DFT results

According to DFT-r2SCAN, RuRh (P4/nmm) has a density of states within about 0.2 eV of the Fermi level of 1.017 states/eV per atom, a mean Fermi velocity of 5.701 10⁵ m/s, a Drude plasma energy (mean over directions) of 9.076 eV, a Drude plasma energy (in the basal plane) of 9.496 eV, a Drude plasma energy (along c) of 8.171 eV and a resistivity times mean free path, ρλ (mean over directions) of 4.092 10⁻¹⁶ Ω m².

At the DFT-HSE06 level, Zn₃CdSe₄ (Amm2) shows a density of 5.017 g/cm³, a mean distance to the nearest neighbour of 2.482 Å, a lattice constant a of 4.117 Å, a lattice constant b of 9.889 Å, a lattice constant c of 10.15 Å and a mean distance from the Se site to its 4 nearest neighbours of 2.523 Å.

According to OFR2, VNi (P2₁/m) (under uniaxial strain of -0.8% in the [010] direction) has a volume of 11.5 Å³/atom.

At the DFT-r2SCAN level, MgCdSSe (P3m1) (+3% biaxial strain in the (0001) plane) shows a volume of 26.6 Å³/atom.